{"compound": "ScAu2Al", "space_group": "Fm-3m", "system": "(110) surface, 11.5 Å film", "method": "r2SCAN", "work function [eV]": 4.0}
{"compound": "SSb4SeTe4", "space_group": "Cm", "system": "sheet, 2-layer slab", "method": "rev-vdW-DF2", "remark": "doubtful", "electron affinity χ [eV]": 4.3}
{"compound": "Hg2S3TeZn2", "space_group": "P3m1", "method": "MACE-MPA-0 (machine-learned potential)", "remark": "without LO-TO splitting", "top zone-centre optical mode [1/cm]": 294}
{"compound": "GaIn3SSe3", "space_group": "R3m", "system": "neutral Se vacancy (VSe) (site 3 of 3), 32-atom supercell", "method": "HSE06+D3(BJ)", "theoretical maximum bandgap in the neighbourhood of the Fermi energy [eV]": 0.965, "theoretical electronic gap between occupied and empty levels [eV]": 0.965}
{"compound": "WMo2CrN4", "space_group": "P-6m2", "system": "neutral Mo vacancy, 32-atom cell, from the pure elements", "method": "PET-OMat-S (machine-learned potential)", "energy of formation [eV]": 0.5}
{"compound": "CdHgSi2Te8Tl4", "space_group": "P-42m", "method": "PET-OMat-S (machine-learned potential)", "ΔEf [eV per atom]": -0.3}
{"compound": "Al3Ge2La3Rh", "space_group": "P-62m", "method": "PBEsol", "lowest Γ-point phonon frequency excluding acoustic modes (imaginary reported as negative) [1/cm]": 86.47}
{"compound": "stannite Cu2ZnSiTe4", "space_group": "I-42m", "system": "Sn substituting for Zn, 1 in 4", "method": "HSE06", "theoretical electronic gap between occupied and empty levels [eV]": 0.000, "maximum atom-resolved spin moment [Bohr magnetons]": 0.000}
{"compound": "LaSi3Ta", "space_group": "P63/mmc", "method": "HSE06", "electronic DOS in a window of about ±0.2 eV centered on the Fermi energy [states/eV per atom]": 0.317}
{"compound": "Ir3PtSi4Y2", "space_group": "C222", "system": "As dopant on a Si site (AsSi) (site 3 of 3), 1-in-12 replacement", "method": "SevenNet-l3i5 (machine-learned potential)", "substitution energy E_sub [eV]": 0.7}
{"compound": "HgPSbSn3", "space_group": "P21/m", "system": "(010) face, film thickness 4.0 Å", "method": "r2SCAN", "ionization energy [eV]": 4.5}
{"compound": "delafossite LaCuO2", "space_group": "R-3m", "system": "Cr substituting for Cu, 1 in 8", "method": "r2SCAN+rVV10", "total spin magnetic moment of the cell [Bohr magnetons]": 5}
{"compound": "Cd3S4Zn", "space_group": "R3m", "system": "(11-20) face, film thickness 4.0 Å", "method": "PBEsol", "theoretical band-gap energy [eV]": 2.2}
{"compound": "Au2La8Pt", "system": "(110) film, approximately 10 Å thick, indexed in the unit cell of the ordered structure", "method": "r2SCAN", "work function [eV]": 2.8}
{"compound": "K2MgCl2I2", "space_group": "I4/mmm", "system": "neutral K vacancy, 35-atom cell", "method": "LDA", "remark": "doubtful: the moment doesn't fit the electron count, so bands are partly filled on this k-mesh", "total spin magnetic moment of the cell [Bohr magnetons]": 0.838, "maximum atom-resolved spin moment [Bohr magnetons]": 0.123}
{"compound": "alpha-technetium trichloride", "system": "Te dopant on a Cl site (TeCl) (site 2 of 3), 1-in-18 replacement", "method": "DD-PBE0", "remark": "doubtful: the cells may be in different spin or electronic states, so their differences needn't come from the stated change", "theoretical maximum bandgap in the neighbourhood of the Fermi energy [eV]": 1.604, "theoretical electronic gap between occupied and empty levels [eV]": 1.604}
{"compound": "aluminum niobate", "space_group": "P2/c", "system": "Zn dopant on an Al site (ZnAl), 1-in-8 replacement", "method": "HSEsol", "theoretical maximum bandgap in the neighbourhood of the Fermi energy [eV]": 4.415, "theoretical electronic gap between occupied and empty levels [eV]": 0.000, "total spin magnetic moment of the cell [Bohr magnetons]": 1, "maximum atom-resolved spin moment [Bohr magnetons]": 0.090}
{"compound": "NbRu4Y3", "space_group": "P4/mmm", "system": "neutral Y vacancy (VY) (14-fold site), 32-atom supercell", "method": "PBEsol", "electronic DOS in a window of about ±0.4 eV centered on the Fermi energy [states/eV per atom]": 0.721}
{"compound": "Co3PtNi2", "space_group": "C2/m", "method": "r2SCAN", "electronic DOS in a window of about ±0.2 eV centered on the Fermi energy [states/eV per atom]": 0.964, "spin polarisation of the electronic states near the Fermi level [%]": -69.26, "maximum atom-resolved spin moment [Bohr magnetons]": 2.038}
{"compound": "MoPd2Au2", "space_group": "P-3m1", "system": "(10-10) surface, 7.2 Å film", "method": "r2SCAN", "electronic DOS in a window of about ±0.2 eV centered on the Fermi energy [states/eV per atom]": 0.716}
{"compound": "In3MgY4", "space_group": "I4/mmm", "system": "(100) face, film thickness 13.1 Å", "method": "r2SCAN", "mean distance to the closest neighbouring atom [Å]": 3.222, "height difference between the highest and lowest nuclei in the film [Å]": 10.92, "smallest interatomic separation [Å]": 3.185}
{"compound": "RuSeSn", "space_group": "P21/c", "system": "(100) face, film thickness 11.8 Å", "method": "PET-OMAD-S (machine-learned potential)", "surface energy per unit area [J/m^2]": 0.9}
{"compound": "Mn2Na3O6Sb", "space_group": "C2/m", "system": "neutral Mn vacancy (VMn), 48-atom supercell", "method": "PBEsol", "remark": "doubtful: the moment doesn't fit the electron count, so bands are partly filled on this k-mesh", "total spin magnetic moment of the cell [Bohr magnetons]": 3.675, "maximum atom-resolved spin moment [Bohr magnetons]": 4.177}
{"compound": "BaF6Mo", "space_group": "R-3m", "method": "r2SCAN+D3(BJ)-ATM", "ΔEf [eV per atom]": -3.3}